DFT results

formula, case, method, shortest nonbonded F···H distance between adsorbate F and surface H [Å], maximum adsorption-induced C–F bond length change [Å]
"CF4 adsorbed on Ge(100)-(2×1), with one OH and one H on each dimer, and every OH on the same side of the row", "coverage 0.78 per nm², intact", r2SCAN+rVV10, 2.23, -0.007